formula; system; functional; remark; ¹⁷O quadrupole coupling C_Q (eQV_zz/h) [MHz]
reduced-density amorphous InGaZnO₄ (ρ = 5.24 g cm⁻³); O atom (bonded to 2 In and 2 Zn at 1.95 to 2.26 Å), defect-free, quenched sample 8; LAK on r2SCAN geometries; "such values missed their lab check; a learned potential made the glass"; -1.40